First-principles data

formula	system	theory	Mo-O distance (bond to the leaving group) [Å]	Mo-F distance (new bond) [Å]	angle between the new bond and the bond to the leaving group [degrees]
the intermediate in the aqueous cleavage of the Mo-O bond of MoO2(OH)-OMoO2OH (a cluster model of MoO3) by HF2⁻	no further explicit waters, etchant at 1 mol/L, a path on which the metal first binds the new group; at this point: with the bond whole and a new group other than water on the metal	B3LYP-D4/C-PCM	1.866	1.899	129